Computed values

We ran DFT (r2SCAN) on the (114) surface of ZrCuAl4 [I4/mmm] and found that its surface energy σ is 1.4 J/m^2. When intermetallic LiPdBe4(311) surface [F-43m, No. 216] is calculated with DFT (r2SCAN), the surface energy σ is 2.0 J/m^2. When vacancy-ordered double perovskite dicesium tin hexaiodide(110) surface is calculated with DFT (r2SCAN), the surface energy σ is 0.1 J/m^2. We ran DFT (r2SCAN) on the (0001) surface of Zr2BeB3 [P6/mmm] and found that its surface energy σ is 3.4 J/m^2. When a (110)-oriented surface of dysprosium magnesium aluminum boride (Dy4MgAl3B16) [Pmm2, No. 25] is calculated with DFT (r2SCAN), the surface energy σ is 2.2 J/m^2. When CdSn2GeSe4(11-20) surface [R3m, No. 160] is calculated with DFT (r2SCAN), the surface energy σ is 0.3 J/m^2. We ran DFT (r2SCAN) on LiBa4Ge2ON5(10-1) surface [P1, No. 1] and found that its surface energy σ is 0.6 J/m^2. We ran DFT (r2SCAN) on a (110)-oriented surface of scandium hafnium nitride (ScHf4N4) [I4/m, No. 87] and found that its surface energy σ is 2.2 J/m^2. When Ta9Ir8AuGa2Ge7(031) surface [Imm2, No. 44] is calculated with DFT (r2SCAN) (remark: may be polar), the surface energy σ is 2.2 J/m^2. When the (100) surface of AgZnPS4 [I-4] is calculated with r2SCAN+rVV10, the surface energy σ is 0.4 J/m^2. When BiAsSe2(11-26) surface [R-3m, No. 166] is calculated with DFT (PBEsol) (remark: perhaps lowered by a distortion), the surface energy σ is 0.1 J/m^2. We ran DFT (r2SCAN) on the (0001) surface of Be2AlF7 [R-3] and found that its surface energy σ is 0.8 J/m^2. We ran DFT (r2SCAN) on intermetallic ReRuOs(100) surface [Ama2, No. 40] and found that its surface energy σ is 3.0 J/m^2. We ran DFT (r2SCAN) on HfTa7SbTeO25(102) surface [Amm2, No. 38] (remark: may be polar) and found that its surface energy σ is 1.0 J/m^2. When BeSiO3(010) surface [Cc, No. 9] is calculated with DFT (r2SCAN), the surface energy σ is 1.3 J/m^2. When a (001)-oriented surface of yttrium tin sulfide (Y5SnS4) [I4/m, No. 87] is calculated with r2SCAN+rVV10, the surface energy σ is 0.7 J/m^2.